DFT results

Task: estimate the r²SCAN energies of spin-polarised determinants result for the ClV⁺ center in 3C-SiC with one side and one back Sn atom under (−2, +2, −2)% strain.
Answer: ES − ET 0.063 eV

Task: estimate the r²SCAN with broken-symmetry determinants result for NV⁻ in diamond with side Ge at (+2, +2, +2)% strain.
Answer: ES − ET 0.17 eV